Computed values

r2SCAN+rVV10 gives a two-dimensional crystal of Hf3ZrS2Se4Te2 (remark: doubtful: it includes the strain energy of another functional's geometry) a mixing energy relative to isostructural Hf2SSe2Te and Zr2SSe2Te sheets of -0.265 meV per atom.